First-principles data

Crystal & Space group & Case & Functional & Remark & Average electron effective mass [m_0] \\
\hline
YPaO$_{4}$ & I4$_{1}$/amd & +1.5% isotropic strain within the (001) plane & r²SCAN+D3(BJ) & - & 2.19 \\
Hf$_{2}$ZrTiO$_{8}$ & Cmm2 & -3% [100] uniaxial strain, lateral dimensions fixed & PBE & doubtful & 1.52 \\
B4N3P & R-3m & +4.5% shear strain between [1-100] and [11-20] & GLLB-SC & - & 0.81 \\
In$_{3}$AlGa$_{2}$Se$_{6}$ & - & atomically thin sheet, biaxially strained in plane by +4.8% & PW91 & - & 0.18 \\